Calculated properties

When BaPd4B in No. 62 is calculated with hybrid DFT (HSE06), the mean density of states in a window of roughly ±0.4 eV centred on EF is 0.229 states/eV per atom.